Calculations on Pd_6/β-Si3N4(10-10), NH2 density 4.5 nm⁻², NH density 4.5 nm⁻² (lowest form found, unreacted with the surface) with GGA-PBEsol (remark: the same calculation in r2SCAN+rVV10 missed its lab check; an atom lies within the surface) yield a formation energy per atom with respect to bulk metal of 1.59 eV, an Eb/n relative to isolated gas-phase atoms (positive = bound) of 2.85 eV, an energy cost of dividing into two surface-bound clusters with 4 and 2 atoms of 1.98 eV and an energy cost of dividing into two surface-bound clusters with 3 and 3 atoms of 2.48 eV.